Computed values

With HSE06, we obtain for a sheet of WMoS2Se2 (-0.8% biaxial strain in its plane) an EA of 3.49 eV. Calculations on a 2D form of CoO$_{2}$ (cobalt(IV) oxide) (uniaxially strained in-plane by +3.2%, normal to a shortest lattice vector, remaining dimensions unchanged) with r²SCAN yield an EA of 7.85 eV. Calculations on a sheet of Sn2ZrPtS4Se4 (+1.5% uniaxial strain in its plane, at right angles to a shortest lattice vector) with PBEsol yield an EA of 5.30 eV. Calculations on a 2D form of In$_{3}$GaSe$_{3}$S with HSE06@PBE yield an EA of 3.83 eV. Calculations on a sheet of Sb2S3 with HSE06@PBE yield an EA of 4.17 eV. Calculations on a sheet of In4Te2SeS (-0.75% uniaxial strain along a shortest lattice vector) with PBE (remark: doubtful) yield an EA of 4.28 eV. Calculations on a sheet of CoBr2 (+1.6% uniaxial strain along a shortest lattice vector) with revPBE yield an EA of 5.49 eV. With revPBE, we obtain for a 2D form of HfZrS$_{2}$Se$_{2}$ (biaxial in-plane strain ε = +1%) an EA of 5.12 eV.